Crystal & Symmetry & Case & experimental value & Method & Remark & Result \\
\hline
Fe8Co2Ge & C2/m & - & - & DFT (r2SCAN) & - & calculated density 8.17 g/cm^3; energy relative to competing phases 53 meV per atom; cohesive energy E$_c$ 4.67 eV atom⁻¹; total DOS at the Fermi energy 0.49 per eV per atom \\
Ni$_7$RhO$_{16}$ (nickel rhodium oxide) & P-3m1 & - & - & r²SCAN+U+rVV10 & the magnetic order is undecided & magnetic moment 0.04 μB/atom \\
palmierite-type Sr$_3$(PO$_4$)$_2$ & - & - & density = 4.53 g/cm³ (trigonal) & DFT (r2SCAN) & - & calculated density 4.52 g/cm^3; energy relative to competing phases -48 meV per atom; cohesive energy E$_c$ 5.84 eV atom⁻¹ \\
ZrMoN (zirconium molybdenum nitride) & P4/nmm & (001)-oriented surface & - & RPBE & - & DFT-RPBE adsorption energy E$_{ads}$ of H 0.60 eV \\
inverse spinel Mn$_2$FeO$_4$ & Imma & - & - & DFT (r2SCAN) & - & calculated density 5.00 g/cm^3; energy relative to competing phases 19 meV per atom; cohesive energy E$_c$ 5.13 eV atom⁻¹; total DOS at the Fermi energy 0.06 per eV per atom \\
gudmundite (FeSbS) & - & - & - & r²SCAN+rVV10 & - & calculated direct band gap 0.88 eV \\
ScGaO$_3$ (scandium gallium oxide) & R3c & - & - & the study of doping limits (r²SCAN, against HSE06's band edges) & - & n-type doping limit below the conduction band minimum 1.03 eV; p-type pinning energy relative to the VBM 1.30 eV \\
TiSn$_2$O$_4$ (titanium tin oxide) & P4$_2$/mbc & - & - & DFT (r2SCAN) & - & electronic dielectric permittivity ε$_{el}$ (r2SCAN meta-GGA) 6.48 \\
ZnNi15Si8O32 & C2/m & - & - & r²SCAN+U & - & formation energy from the elements -2.06 eV atom⁻¹ \\
Cs$_2$SnSe$_3$ (cesium tin selenide) & C2/m & neutral Sn vacancy ($\mathrm{V_{Sn}}$) & - & r²SCAN+rVV10 & - & vacancy-induced Δμ$_{tot}$ 0.00 Bohr magnetons \\
V$_6$IrSi (vanadium iridium silicide) & Pm-3 & (210)-oriented surface & - & DFT (r2SCAN) & - & surface energy 2.82 J/m2 \\
RbSbSe$_2$ & P-1 & - & - & DD-RSH-CAM with spin-orbit coupling & - & calculated band gap E$_g$ 2.55 eV \\
Fe-Co-Ga compound Fe$_8$Co$_2$Ga & C2/m & (101)-oriented surface & - & DFT (r2SCAN) & - & surface energy 2.42 J/m2 \\
Sc3Ge2 & P4/mbm & - & - & DFT (r2SCAN) & - & shear modulus of elasticity 58 GPa; E 144 GPa \\
MgFeGe (magnesium iron germanide) & P4/nmm & - & - & DFT (r2SCAN) & - & largest site-resolved magnetic moment 2.69 Bohr magnetons; saturation magnetization 0.61 T; Fermi-level spin polarization magnitude 9 %; energetic preference for ferromagnetism over the lowest-lying alternative ordering 6 meV per magnetic atom \\
BeGeAsP & I212121 & - & - & a search for surface states (r²SCAN) & - & calculated combined extension of occupied and unoccupied surface states into the gap 0.47 eV; calculated band gap narrowing due to occupied surface states 0.00 eV; calculated extent of unoccupied surface states into the band gap 0.47 eV \\
Y-U-Pd compound YUPd$_6$ & P4/mmm & - & - & DFT (r2SCAN) & - & calculated density 11.55 g/cm^3; energy relative to competing phases -6 meV per atom; cohesive energy E$_c$ 5.07 eV atom⁻¹; total DOS at the Fermi energy 0.31 per eV per atom \\
Ca$_7$Ag$_{16}$CuSe$_{16}$ (calcium silver copper selenide) & Cm & - & - & r²SCANh & - & calculated density 5.99 g/cm^3; energy relative to competing phases 31 meV per atom \\
double perovskite Sr$_2$ZnWO$_6$ & P2$_1$/c & - & - & an optimally tuned hybrid (PBE-based) & - & tuned fraction of short-range exact exchange 23.9 %; spatial spread of the Wannier orbital on which the hybrid functional is tuned 1.24 Å² \\
cinnabar (HgS) & P3$_2$21 & Li atom occupying a Hg lattice site ($\mathrm{Li_{Hg}}$) & - & the study of a defect (r²SCAN+rVV10, along one configuration coordinate) & - & full width at half maximum of the defect emission at 300 K 0.35 eV; defect Huang-Rhys factor S 19.1 \\
K$_2$AsP$_2$ & Fmmm & - & - & r²SCAN, over all directions & - & conduction-band effective mass 1.05 mₑ \\
ZrGe$_2$ (zirconium germanide) & Cmcm & (001)-oriented surface & - & r²SCAN+rVV10 & - & surface energy 1.44 J/m2 \\
Y$_2$Fe$_2$Si$_2$B & Cm & - & - & DFT (r2SCAN) & - & calculated density 5.00 g/cm^3; cohesive energy E$_c$ 5.01 eV atom⁻¹; total DOS at the Fermi energy 0.469 per eV per atom \\
C$_2$O$_2$N$_2$Br$_2$ & P2$_1$2$_1$2$_1$ & - & - & r²SCAN+rVV10 & - & magnetic moment 0.00 μB/atom \\
La-Ni-Ag compound La$_{12}$Ni$_6$Ag & Im-3 & - & - & DFT (r2SCAN) & - & volume 27.5 Å³ per atom \\
Ca$_4$MgO$_5$ (calcium magnesium oxide) & I4 & - & - & DFT (r2SCAN) & - & calculated band gap E$_g$ 4.58 eV \\
ZrNbN2 & P63/mmc & (10-11) surface & - & DFT (r2SCAN) & - & work function 2.92 eV \\
HfNb$_2$C$_2$ (hafnium niobium carbide) & R-3m & (0001)-oriented surface & - & r²SCAN+rVV10 & - & work function 4.79 eV \\
CoGa2Al6 & P-62m & - & - & DFT (r2SCAN) & - & magnetic moment 0.00 μB/atom \\
BaMn2O4 & P21/m & - & - & r²SCAN+rVV10 & - & formation energy from the elements -2.46 eV atom⁻¹ \\
CaTcO3 & Pnma & - & - & DFT (r2SCAN) & - & magnetic moment 0.00 μB/atom \\
Y-Zr-Ir compound Y$_2$Zr$_5$Ir$_3$ & Cmc2$_1$ & (010)-oriented surface & - & DFT (r2SCAN) & - & adsorption energy E$_{ads}$ of H at the r2SCAN level -0.904 eV \\